Computed values

Crystal & Case & Method & Remark & Result \\
\hline
Sc + Bi system (two neutral atoms in free space) & lowest electronic state found & scalar-relativistic r²SCAN & - & energy of the highest occupied orbital at an internuclear distance of 1.3 Å -3.99 eV; energy of the highest occupied orbital at an internuclear distance of 1.4 Å -3.97 eV; energy of the highest occupied orbital at an internuclear distance of 1.5 Å -3.64 eV; energy of the highest occupied orbital at an internuclear distance of 1.6 Å -3.30 eV; energy of the highest occupied orbital at an internuclear distance of 1.8 Å -4.21 eV; energy of the highest occupied orbital at an internuclear distance of 2 Å -4.27 eV \\
gas-phase reaction MoO2Br2 + SiH(OSiH3)3 → Mo(OSi(OSiH3)3)(OH)Br2 & second reactant: a molecular model of a hydride; surface modeled: silica & ωB97M-V//ωB97X-D3(BJ) & not checked against measurements & 298 K activation enthalpy for the singlet channel measured from the separated-reactant asymptote 183.0 kJ mol⁻¹ \\
freestanding (100)-oriented rutile TiO$_2$ (P42/mnm) film 6 cation layers thick & 2×2 cell, with 3 HCl taken up on each face per 54 Å² cell & r²SCAN+rVV10 & the same calculation in HSE06 missed its lab check; sensitive to the arrangement of H; the k-mesh can miss a band edge & ionisation potential from the bulk valence band maximum at the higher-vacuum-level face 8.15 eV; IP (bulk VBM, lower-vacuum-level side) 8.08 eV \\
gaseous AlI & name: aluminium monoiodide & r²SCAN-D4//ωB97X-D3(BJ) & - & AIE 8.50 eV \\
Si(111), with one H on each top Si atom & etch step (*Si)SiHF2 → *SiH + SiF2(g) (SiF2 leaving), 1.15 nm² cell & transition-state theory on RPBE//r²SCAN+rVV10 & r2SCAN+rVV10 missed its lab check on barriers & base-10 logarithm of the rate constant over the barrier, in s⁻¹, at 25 °C -22.9; base-10 logarithm of the rate constant over the barrier, in s⁻¹, at 250 °C -7.5; base-10 logarithm of the rate constant over the barrier, in s⁻¹, at 600 °C 0.7 \\
free-standing (001) slab of polar orthorhombic (Pca21) HfO$_2$ with 6 cation layers & polar axis c, in-plane lattice relaxed, with areas as cut, with 1 × (OH⁻ added on the positive face and H⁺ added on the negative face) per 26 Å² cell & r²SCAN+rVV10 & not checked against measurements & normalised mid-film polar displacement δ/δ$_{bulk}$ along the bulk displacement direction 109 %; magnitude of the in-plane relative cation–anion displacement in the middle of the slab 0.005 Å; cation off-centering with respect to the anion sublattice in the middle of the film, toward the positive face 0.315 Å \\
antipolar orthorhombic (Pbca) Hf0.5Zr0.5O2 with Dy on 12.5% of the cation sites and compensating vacancies on 3.12% of the O sites & stress-free, one quasi-random Hf14Zr14Dy4O62 cell & r2SCAN & not checked against measurements & shortest pseudocubic lattice parameter 5.078 Å; intermediate axis length of the pseudocubic unit cell 5.142 Å; largest pseudocubic lattice parameter 5.273 Å \\
amorphous InGaZnO$_4$ generated with a cooling rate of 270 K/ps & Ga atom (bonded to 4 O; 3.21 Å from the defect) at interstitial H (charge -1; as H on metal; nearest metals Zn at 1.7 Å, Zn at 1.7 Å, Zn at 2.4 Å, Zn at 2.5 Å and Zn at 3.0 Å) & r2SCAN & such values missed their lab check; a learned potential made the glass; usually not the lowest form at this charge & C_Q(⁷¹Ga) 20.1 MHz; EFG tensor asymmetry 0.76 \\